Computed values

K2Co3O6 in C2, monoclinic was studied in hybrid DFT (HSE06), where its maximum absolute site-projected moment within Co spheres equals 1.07 μB.
Within hybrid DFT (HSE06), HgVF6 in R-3, rhombohedral is found to have a maximum absolute site-projected moment within V spheres of 0.77 μB.